TASK run on As-for-Ga substitution near the interface of Al2O3 with As-terminated In0.5Ga0.5As(001), 2.3 Å inside the In0.5Ga0.5As from interface 1, where its top As-terminated (001) surface meets Al2O3 (remark: one site in one model; one charge is only metastable; the same calculation in HSE06 missed its lab check) finished: thermodynamic charge transition level ε(+2/+1) referenced to the In0.5Ga0.5As valence band maximum = -0.08 eV, thermodynamic charge transition level ε(0/-1) referenced to the In0.5Ga0.5As valence band maximum = 1.24 eV, thermodynamic charge transition level ε(0/-2) referenced to the In0.5Ga0.5As valence band maximum = 0.98 eV
HSE06 run on F-decorated As vacancy near the interface of In0.5Ga0.5As grown pseudomorphically on InP(001), 0.8 Å deep in In0.5Ga0.5As, measured from interface 1 (remark: one site in one model; one charge is only metastable; its depth differs with its charge; this method missed its lab check) finished: thermodynamic charge transition level ε(+1/0) referenced to the In0.5Ga0.5As valence band maximum = -0.14 eV